We ran spin-polarized r²SCAN+rVV10 on geometries relaxed without spin on a shorted metal-ferroelectric-metal structure of Pca2_1 Hf0.5Zr0.5O2(001) with Ti-terminated TiN(111) as top and bottom electrodes (8 cation planes thick, ordered alloy, rock-salt TiN strained to fit the film, abrupt single-domain model, polarization counted from cubic fluorite, polarized from bottom to top, with one added H atom between cation planes 4 and 5 from the bottom, one per 79 Å², neutral cell) (remark: not checked against measurements; the film became distorted at an interface) and found that its ΔE_f(added H), H2 reference at 0 K, uncorrected is 2.09 eV.